Within r2SCAN meta-GGA, tetragonal BaRhIrB2 (space group I-4m2) is found to have an interband ε2 (3 eV) of 9.0 and an interband ε2 (5 eV) of 6.7. orthorhombic BaNiGa3 (space group Cmcm) was studied in r2SCAN meta-GGA, where its energy of formation equals -0.41 eV per atom. rhombohedral ordered Sr0.75Ca0.25Ir2 (space group R3m) was studied in r2SCAN meta-GGA, where its mean Bader charge (Sr) equals 1.33 e, its mean Bader charge (Ca) equals 1.39 e and its mean Bader charge (Ir) equals -0.67 e. orthorhombic Ca2CoPdO5 (space group Cmc2_1) was studied in r2SCAN meta-GGA, where its mean spins with what they induce (Co) equals 2.88 μB. monoclinic Fr2CO3·3H2O (space group P2/c) was studied in r2SCAN meta-GGA, where its mean Bader basin volume (Fr) equals 39.5 Å³, its mean Bader basin volume (H) equals 1.8 Å³, its mean Bader basin volume (C) equals 3.3 Å³ and its mean Bader basin volume (O) equals 18.0 Å³. monoclinic Cs2WCl4F2 (space group C2/m) was studied in r2SCAN+U+rVV10, where its volume equals 26.4 Å³ per atom. Within r2SCAN meta-GGA, tetragonal MoNi14Ga (space group P4/mmm) is found to have a quadrupole coupling size (Ga) of 1.26 MHz and a highest NQR line (Ga) of 0.632 MHz. GeIrO4 (space group Cmmm) was studied in r2SCAN meta-GGA, where its bulk over shear modulus equals 2.31, its longitudinal sound speed equals 6.83 km/s, its transverse sound speed equals 3.58 km/s, its mean sound speed equals 4.01 km/s, its Debye temperature equals 552 K and its minimum lattice thermal conductivity equals 1.7 W/(m K). AlCm3TiS7 (space group P63) was studied in r2SCAN meta-GGA, where its electrons per atom (filled shells, S 3p) equals 4.7 and its band centre from the valence band top (filled shells, S 3p) equals -3.91 eV. Within HSE06 hybrid DFT, triclinic BaC2O4 (barium ethanedioate) (space group P-1) is found to have a calculated least direct gap of 5.05 eV and a calculated band gap with spin-orbit coupling of 4.88 eV. Within r2SCAN meta-GGA, monoclinic SrCuHgF6 (space group C2) is found to have a sizes of spin moments (with spin-orbit coupling, Cu) of 0.77 μB and a net spin moment (with spin-orbit coupling) of 1.00 μB per formula unit. Within r2SCAN meta-GGA, tetragonal RuCu2Zn5 (space group I4/mmm) is found to have a reflectance (450 nm) of 53 %, a reflectance (550 nm) of 47 %, a reflectance (633 nm) of 52 % and a reflectance (650 nm) of 53 %.